Task: estimate the HSE result for beta-ZrMo₂O₈.
Answer: total magnetic moment per atom 0.00 μB/atom

Task: estimate the AMSET without the carriers' screening of phonons (r2SCAN's bands fitted to HSE06's, with spin-orbit coupling) result for Zn5TeSe4 [I-4m2].
Answer: polar optical phonon (POP) fraction of intrinsic hole scattering at 900 K 91 %, thermoelectric power factor (PF) anisotropy ratio, best/worst axis, with hole doping optimized for the best axis (AMSET, T = 900 K) 14.4, (S²σ)_max for hole doping along the highest-PF axis (AMSET, T = 900 K) 23.2 μW/(cm K²), AMSET electrical conductivity at 900 K for a hole concentration of 10¹⁹ cm⁻³ 11 S/cm and hole mobility at p = 10¹⁹ cm⁻³ and 900 K (AMSET) 7 cm²/(V s)

Task: estimate the r²SCAN result for VCoSb [F-43m].
Answer: formation energy -0.18 eV atom⁻¹

Task: estimate the r²SCAN result for the (110) surface of lead platinum oxide Pb₂PtO₄ [P4₂/mbc, tetragonal].
Answer: surface energy 0.38 J/m^2

Task: estimate the r2SCAN+rVV10 result for the cesium thulium mercury sulfide CsTmHgS₃ [Cmcm, orthorhombic].
Answer: K0 33 GPa

Q: What does Boltzmann equation in r2SCAN give for ordered Mg₀.₅Cd₀.₅Te [P4̄m2, tetragonal]?
A: The relative coherence contribution to the lattice thermal conductivity at 300 K (BTE, r2SCAN) is 0.72 %, the ratio of maximum to minimum directional lattice thermal conductivity at 300 K from the Boltzmann transport equation with the r2SCAN functional is 1.16, the lowest principal lattice thermal conductivity at 300 K from the phonon Boltzmann equation with r2SCAN force constants is 5.38 W/(m K), the average relative linewidth ⟨Γ/ω⟩ at 300 K from the r2SCAN phonon Boltzmann equation is 1.18 % and the orientationally averaged κ_lat at 300 K from r2SCAN is 5.93 W/(m K).

Task: estimate the Boltzmann equation in r2SCAN, with O's mass set to 9.3 result for the zinc hafnium oxide Zn₂HfO₄ [C2/m, monoclinic] (temperature: 300, mass of: O, mass: 9.3).
Answer: off-diagonal share of the phonon thermal conductivity at 300 K from r2SCAN Boltzmann transport with one atomic species assigned a different mass 1.51 %, four-phonon contribution to the total scattering rate of heat-carrying phonons at 300 K with one element's mass modified (BTE, r2SCAN) 7.7 %, mean free path Λ50 at which the normalized cumulative κ_lat reaches 0.5 (r²SCAN BTE, one element's mass modified, T = 300 K) 90.3 nm, a-axis lattice thermal conductivity κ_lat at 300 K with mass substitution on one element (r2SCAN, phonon BTE) 10.65 W/(m K), phonon thermal conductivity along the b axis at T = 300 K from r²SCAN Boltzmann transport calculations with the mass of one atomic species modified 20.91 W/(m K) and lattice thermal conductivity along the c axis at 300 K (BTE, r2SCAN, one element's mass modified) 15.00 W/(m K)

Task: estimate the a calculation of effective masses (r2SCAN on HSE06's structure, without spin-orbit coupling) result for the potassium niobium bromide K₂Nb₃Br₉ [C2/m, monoclinic].
Answer: energy separation between the CBM and the opposite-spin conduction band edge 0.00 eV, splitting between the lowest and next conduction bands at the conduction band minimum 0.05 eV, minimum energy spacing between the highest and second-highest valence bands near the band edge 0.77 eV, mh* along the lightest direction 7.94 m0, largest principal effective mass of holes 15.26 m0 and abs(Ev↑ − Ev↓) 0.00 eV

Q: What does r2SCAN+U give for the calcium vanadium oxide CaV₄O₁₀ [P1̄, triclinic]?
A: The formation energy is -2.60 eV atom⁻¹.

Q: What does HSE06, with r2SCAN's spin-orbit correction give for NaCaBiF6 [P3] (wavelength: 355, thickness: 2000, diameter: 80, bias: 5, gap: HSE06, bands: semilocal, hole mobility: 0.5) (remark: with an input set by hand)?
A: The calculated photodiode band gap is 5.37 eV.

Q: What does r2SCAN's bands fitted to HSE06's (with spin-orbit coupling) give for Na₂GeO₃ [Cmc2₁, orthorhombic]?
A: The input bandgap (HSE06+SOC) is 4.89 eV.

Task: estimate the r2SCAN+U result for double perovskite La₂MgMnO₆ (temperature: 300, grain: 20).
Answer: r2SCAN+U BTE 4ph share of heat-carrying phonon scattering at T = 300 K 9.3 % and MFP above which phonons contribute half of κL at 300 K from the Boltzmann transport equation with r²SCAN+U 22.2 nm

Task: estimate the HSE06, on the structure from r2SCAN, of the electrons alone, at long wavelengths result for the neodymium iron oxide Nd₃FeO₆ [Cmc2₁, orthorhombic].
Answer: optical birefringence 0.040 and index of refraction 2.006

Task: estimate the HSE06 with spin-orbit coupling where it matters, over all directions result for ordered MgSn₀.₅Ge₀.₅P₂ [I4̄, tetragonal].
Answer: me* 0.43 m0

Q: What does r2SCAN+rVV10 give for In7AlP8 [F-43m]?
A: The shear modulus is 35 GPa and the E-modulus is 92 GPa.

Task: estimate the DD-RSH-CAM with spin-orbit coupling result for Mg2HgZnSe4 [I-42m].
Answer: calculated band gap Eg 2.57 eV